1. alpha-Al$_{2}$O$_{3}$, substitutional tantalum on the aluminum site, charge +1, spin 1/2, about C1 symmetry, nucleus: Al with 6 O at 1.85 to 1.98 Å, 3.59 Å from the atom with the most spin: HSE06 hybrid DFT (remark: the isotropic part lacks core polarization) ²⁷Al isotropic hyperfine coupling constant 15.4 MHz, ²⁷Al anisotropic hyperfine constant b (A∥ = a + 2b) 1.07 MHz